Simulation summary

Si₄Ge₃Sn [P3m1], substitutional antimony on the silicon site (next to 4 Si), site fraction 1/16 / DFT-PBEsol / energy of substitution 0.58 eV
stannite Cu2CdSnSe4 [I-42m], Sb substituting for Sn, 1 in 4 / SevenNet-l3i5 (machine-learned potential) / energy of substitution 0.74 eV
Mo₂SSe₃ [P6̄m2], substitutional antimony on the molybdenum site (site 1 of 3), site fraction 1/12 / PBE+D3(BJ) / energy of substitution 4.40 eV
MgCuAl2 [Cmcm], Si substituting for Al, 1 in 16 / PET-OMAD-S (machine-learned potential) / energy of substitution 0.15 eV
Mo₂SSe₂Te [P3m1], substitutional bromine on the selenium site (site 1 of 2), site fraction 1/8 / PBE+D3(BJ) / energy of substitution 0.69 eV
copper mercury bromide (Cu₂HgBr₄) [I4̄2m], substitutional silver on the mercury site, site fraction 1/5 / DFT (LDA) / energy of substitution 0.12 eV
indium gallium aluminum phosphide (In₃Ga₂AlP₆) [Cm], substitutional zinc on the gallium site (site 2 of 2), site fraction 1/6 / DFT-PBEsol (remark: doubtful) / energy of substitution 0.76 eV
LiTi3S6 [P-3m1], Cl substituting for S (site 2 of 3), 1 in 18 / PBE+D3(BJ) / energy of substitution -0.60 eV
GeSi₃ [C2/m], substitutional aluminum on the germanium site, site fraction 1/8 / BLYP (remark: doubtful: it includes the strain energy of another functional's geometry) / energy of substitution 0.21 eV
tin silicide (SnSi₇) [P4̄3m], substitutional phosphorus on the silicon site (next to 4 Si), site fraction 1/28 / WC (remark: doubtful: it includes the strain energy of another functional's geometry) / energy of substitution 0.30 eV
tin germanide (SnGe₃) [Fmm2], substitutional arsenic on the tin site, site fraction 1/8 / DFT (r2SCAN) / energy of substitution 0.37 eV
calcium palladium oxide (CaPd₃O₄) [Pm3̄n], substitutional fluorine on the oxygen site, site fraction 1/16 / SevenNet-l3i5 (machine-learned potential) / energy of substitution -0.54 eV